B2Al3As3Sb2 [No. 160] was studied in MACE-MPA-0 (machine-learned potential), where its volume equals 21.6 Å³/atom. theta-tantalum nitride [No. 187] was studied in DFT-PBEsol (remark: without LO-TO splitting), where its highest Γ-point phonon frequency equals 559 cm^-1. SiGe7 [No. 215] (+2% biaxial (110) strain at constant perpendicular cell length) was studied in GFN1-xTB (tight binding), where its minimum optical phonon frequency ω_min at the Γ point (imaginary modes negative) equals 68.18 cm^-1. Within DFT-PBE, VNbCB [No. 160] (+3% strain along the [0001] axis, no transverse cell relaxation) is found to have a mean density of states in a window of roughly ±0.2 eV centred on E_F of 0.510 states/eV per atom, a Fermi-surface average of v_F of 3.484 10⁵ m/s, a strain energy E_s of 11.45 meV per atom and a uniaxial stress (tension positive) of 12.02 GPa. Within DFT-PBE, TcO3 (technetium trioxide) [No. 221] is found to have a Fermi-surface average of v_F of 7.365 10⁵ m/s, a Hill shear modulus of 117.0 GPa, a polycrystalline Young's modulus (Hill) of 296.4 GPa, an elastic stiffness coefficient c11 of 533.2 GPa, an elastic stiffness coefficient c12 of 51.29 GPa and an elastic stiffness coefficient c44 of 68.75 GPa. Within GFN1-xTB (tight binding), ZrS2 (zirconium disulfide) [No. 225] is found to have a volume of 20.4 Å³/atom. ZnTe (zinc telluride) [No. 181] (+2.25% biaxial (0001) strain at constant perpendicular cell length) was studied in HSE06@PBE, where its computed min. direct gap equals 0.885 eV. Experimentally, unstrained ZnTe (cubic, F-43m) has a band gap of 2.26 eV (300 K). Within DFT-PBEsol, an isolated sheet of MoSeTe is found to have a unit cell dimension a of 3.305 angstrom, a b of 5.999 angstrom, a nearest-neighbor distance averaged over all atoms of 2.615 angstrom, a thickness between the outermost atoms of 4.178 angstrom, a shortest Se–neighbor distance in the first coordination shell of 2.571 angstrom and a first-shell Se bond distance (max.) of 2.612 angstrom.